Al2O3 in Cm / HSE06 / calculated minimum direct band gap 5.63 eV / density 3.41 g/cm³ / energy relative to competing phases 32 meV per atom [observed: Al2O3 (hexagonal, R-3c): density = 4 g/cm³; Al2O3 (sapphire, R-3c): band gap = 9.0 eV]
CaTa$_2$O$_6$ in No. 62 / HSE06 / calculated minimum direct band gap 5.15 eV